DFT results

Crystal	Space group	Method	Result	measured
Pb7GeO16	Immm	r²SCAN	crystallographic density Dx 9.11 g/cc; decomposition energy ΔEd (compound minus competing phases) 40 meV per atom; atomisation energy per atom 3.87 eV/atom	-
Ba(VO)2(AsO4)2	P21/c	r2SCAN+U	crystallographic density Dx 4.36 g/cc; decomposition energy ΔEd (compound minus competing phases) 3 meV per atom	-
AlCr₂C MAX phase	-	GGA-PBEsol	crystallographic density Dx 5.51 g/cc; decomposition energy ΔEd (compound minus competing phases) -49 meV per atom; DOS(EF) 0.73 per eV per atom	density 5.1 g/cm³
Al₃La₂Si	P6/mmm	r²SCAN	crystallographic density Dx 4.39 g/cc; decomposition energy ΔEd (compound minus competing phases) 2 meV per atom; atomisation energy per atom 4.53 eV/atom; DOS(EF) 0.39 per eV per atom	-